| formula | case | method | remark | result |
|---|---|---|---|---|
| conversion of adsorbed IrF5 and adsorbed AlH3F into adsorbed IrHF5 and adsorbed AlH2F on Al/Ir-terminated IrAl(110) | - | harmonic transition-state theory on RPBE//rev-vdW-DF2 | only an estimate, as no saddle converged | common logarithm of the rate constant of the forward reaction in s⁻¹ per site, at 200 °C and unit coverages 0.2; common logarithm of the rate constant of the forward reaction in s⁻¹ per site, at 300 °C and unit coverages 2.4; common logarithm of the rate constant of the forward reaction in s⁻¹ per site, at 400 °C and unit coverages 3.9 |
| reaction Ir(EtCp)(cod)* + O* → Ir(cyclo[C(CHCH3)CHCHCHCH])(cod)* + OH* on Ir(111) precovered with 5.0 O per nm² | 1.61 nm² cell, cod: 1,5-cyclooctadiene | harmonic transition-state theory on optB88-vdW//rev-vdW-DF2 | the same calculation in rev-vdW-DF2 missed its lab check on clean surfaces' barriers; may be too fast, as any rise to the separated fragments isn't counted | common logarithm of the rate constant of the forward reaction in s⁻¹ per site, at 200 °C and unit coverages 4.0; common logarithm of the rate constant of the forward reaction in s⁻¹ per site, at 300 °C and unit coverages 5.6; common logarithm of the rate constant of the forward reaction in s⁻¹ per site, at 400 °C and unit coverages 6.8 |
| ligand dissociation on Al/Ni-terminated NiAl(110) (*Al(CH3CH(CH2)CH3)(Cp) → *Al(Cp) + *CH3CH(CH2)CH3) | - | harmonic transition-state theory on r2SCAN+rVV10//rev-vdW-DF2 | the same calculation in rev-vdW-DF2 missed its lab check on barriers | base-10 logarithm of the forward reaction rate constant in s⁻¹ at 200 °C 9.0; base-10 logarithm of the forward reaction rate constant in s⁻¹ at 300 °C 9.5; base-10 logarithm of the forward reaction rate constant in s⁻¹ at 400 °C 9.9; 300 °C reverse rate constant per site at unit coverages, log10(k/s⁻¹) 7.2 |
| the reaction chain-C6* → CCCC* + C2* on Si-terminated NbSi2(10-12) | chain-C6: a chain of bare carbon atoms | harmonic transition-state theory on optB88-vdW//rev-vdW-DF2 | the same calculation in rev-vdW-DF2 missed its lab check on barriers | base-10 logarithm of the forward reaction rate constant in s⁻¹ at 200 °C 3.8; base-10 logarithm of the forward reaction rate constant in s⁻¹ at 300 °C 5.6; base-10 logarithm of the forward reaction rate constant in s⁻¹ at 400 °C 6.8; 300 °C reverse rate constant per site at unit coverages, log10(k/s⁻¹) 4.9 |
| the reaction Mo(CO)6* → Mo(CO)5* + CO* on Si-terminated Mo3Si(110) | - | harmonic transition-state theory on RPBE//rev-vdW-DF2 | the reactant is unbound in this method, so this means little | base-10 logarithm of the forward reaction rate constant in s⁻¹ at 200 °C -5.4; base-10 logarithm of the forward reaction rate constant in s⁻¹ at 300 °C -2.4; base-10 logarithm of the forward reaction rate constant in s⁻¹ at 400 °C -0.3 |
| H-transfer step from adsorbed AlH3Cl to the Mo(110) surface, AlH3Cl* → AlH2Cl* + H* | - | harmonic transition-state theory on rev-vdW-DF2 | this method missed its lab check on barriers; a bond is so stretched that an adsorbate may be little more than its pieces; the program warned about an electronic state; the barrier may be too low, as DFT didn't follow the whole path | base-10 logarithm of the forward reaction rate constant in s⁻¹ at 200 °C 8.5; base-10 logarithm of the forward reaction rate constant in s⁻¹ at 300 °C 9.3; base-10 logarithm of the forward reaction rate constant in s⁻¹ at 400 °C 9.9 |
| surface reaction SiClF* → SiF* + Cl* on the Si-terminated MnP-type RhSi(011) surface (axes b < a < c) | - | harmonic transition-state theory on optB88-vdW//rev-vdW-DF2 | the same calculation in rev-vdW-DF2 missed its lab check on barriers | base-10 logarithm of the forward reaction rate constant in s⁻¹ at 200 °C 9.0; base-10 logarithm of the forward reaction rate constant in s⁻¹ at 300 °C 9.7; base-10 logarithm of the forward reaction rate constant in s⁻¹ at 400 °C 10.2; 300 °C reverse rate constant per site at unit coverages, log10(k/s⁻¹) 9.6 |
| step from cyclo[C(C(C)(CH2))CHCHCCHCH]* and O* (initial state) to cyclo[C(C(C)(CH))CHCHCCHCH]* and OH* (final state) on the Ru(10-11) facet | - | harmonic transition-state theory on r2SCAN+rVV10//rev-vdW-DF2 | the same calculation in rev-vdW-DF2 missed its lab check on barriers | common logarithm of the rate constant of the forward reaction in s⁻¹ per site, at 200 °C and unit coverages -3.7; common logarithm of the rate constant of the forward reaction in s⁻¹ per site, at 300 °C and unit coverages -0.7; common logarithm of the rate constant of the forward reaction in s⁻¹ per site, at 400 °C and unit coverages 1.5; 300 °C reverse rate constant per site at unit coverages, log10(k/s⁻¹) 3.1 |
| elementary step RhCl* → Rh* + Cl* on the (110) surface of RhAl with mixed Al/Rh termination | - | harmonic transition-state theory on r2SCAN+rVV10//rev-vdW-DF2 | the same calculation in rev-vdW-DF2 missed its lab check on barriers | base-10 logarithm of the forward reaction rate constant in s⁻¹ at 200 °C 11.5; base-10 logarithm of the forward reaction rate constant in s⁻¹ at 300 °C 11.7; base-10 logarithm of the forward reaction rate constant in s⁻¹ at 400 °C 11.8; 300 °C reverse rate constant per site at unit coverages, log10(k/s⁻¹) 10.9 |
| reaction Ta(N(CH3)2)(NH)* → Ta(N(CH3)2)* + NH* on N-terminated ε-TaN(10-11) | - | harmonic transition-state theory on rev-vdW-DF2 | this method missed its lab check on barriers; the saddle has no imaginary mode on a rigid slab | base-10 logarithm of the forward reaction rate constant in s⁻¹ at 200 °C 5.2; base-10 logarithm of the forward reaction rate constant in s⁻¹ at 300 °C 6.7; base-10 logarithm of the forward reaction rate constant in s⁻¹ at 400 °C 7.7; 300 °C reverse rate constant per site at unit coverages, log10(k/s⁻¹) 8.0 |
| the reaction Zn(C2H5)* + WCl5* → Zn(C2H5)Cl* + WCl4* on W(110) | - | harmonic transition-state theory on r2SCAN+rVV10//rev-vdW-DF2 | the same calculation in rev-vdW-DF2 missed its lab check on barriers; close to its periodic image, so may depend on the cell's size; only an estimate, as no saddle converged; a reactant or product has no intact minimum | common logarithm of the rate constant of the forward reaction in s⁻¹ per site, at 200 °C and unit coverages 6.2; common logarithm of the rate constant of the forward reaction in s⁻¹ per site, at 300 °C and unit coverages 7.2; common logarithm of the rate constant of the forward reaction in s⁻¹ per site, at 400 °C and unit coverages 7.9 |
| CH3Cl(ads) → CH3(ads) + Cl(ads) on Al-terminated RuAl(100) | - | harmonic transition-state theory on r2SCAN+rVV10//rev-vdW-DF2 | the same calculation in rev-vdW-DF2 missed its lab check on barriers | base-10 logarithm of the forward reaction rate constant in s⁻¹ at 200 °C 10.0; base-10 logarithm of the forward reaction rate constant in s⁻¹ at 300 °C 10.6; base-10 logarithm of the forward reaction rate constant in s⁻¹ at 400 °C 11.0; 300 °C reverse rate constant per site at unit coverages, log10(k/s⁻¹) -9.4; log10 of the fraction of gas-phase collisions with the surface that lead to reaction at 300 °C -0.8 |
| the reaction CH2CH* → CH2* + CH* on Al-terminated γ-TiAl(110) | - | harmonic transition-state theory on r2SCAN+rVV10//rev-vdW-DF2 | the same calculation in rev-vdW-DF2 missed its lab check on barriers; the slab's lower magnetic state isn't used | base-10 logarithm of the forward reaction rate constant in s⁻¹ at 200 °C 4.8; base-10 logarithm of the forward reaction rate constant in s⁻¹ at 300 °C 6.3; base-10 logarithm of the forward reaction rate constant in s⁻¹ at 400 °C 7.4; 300 °C reverse rate constant per site at unit coverages, log10(k/s⁻¹) -2.1 |
| HN(CH3)2* dissociation to CH3NHCH2* + H* on Ni-terminated δ-Ni2Si(100) (cell axes ordered b < a < c) | - | harmonic transition-state theory on optB88-vdW//rev-vdW-DF2 | the same calculation in rev-vdW-DF2 missed its lab check on barriers | base-10 logarithm of the forward reaction rate constant in s⁻¹ at 200 °C 1.6; base-10 logarithm of the forward reaction rate constant in s⁻¹ at 300 °C 3.5; base-10 logarithm of the forward reaction rate constant in s⁻¹ at 400 °C 4.8; 300 °C reverse rate constant per site at unit coverages, log10(k/s⁻¹) 8.4; log10 of the fraction of gas-phase collisions with the surface that lead to reaction at 300 °C -0.5 |
| reaction Rh(Me-amd)(CO)2* → Rh(CH3NC(CH3)NCH2)(CO)2* + H* on Rh(111) | Me-amd: N,N'-dimethylacetamidinate | harmonic transition-state theory on optB88-vdW//rev-vdW-DF2 | the same calculation in rev-vdW-DF2 missed its lab check on barriers | base-10 logarithm of the forward reaction rate constant in s⁻¹ at 200 °C 7.8; base-10 logarithm of the forward reaction rate constant in s⁻¹ at 300 °C 8.9; base-10 logarithm of the forward reaction rate constant in s⁻¹ at 400 °C 9.7; log10 of the fraction of gas-phase collisions with the surface that lead to reaction at 300 °C 0.0 |
| the reaction SiClN(CH3)2* → N(CH3)2* + SiCl* on Ni/Si-terminated NiSi(111) | - | harmonic transition-state theory on RPBE//rev-vdW-DF2 | the surface itself rearranges; the saddle has no imaginary mode on a rigid slab; the barrier may be too low, as DFT didn't follow the whole path | base-10 logarithm of the forward reaction rate constant in s⁻¹ at 200 °C 10.2; base-10 logarithm of the forward reaction rate constant in s⁻¹ at 300 °C 10.7; base-10 logarithm of the forward reaction rate constant in s⁻¹ at 400 °C 11.0 |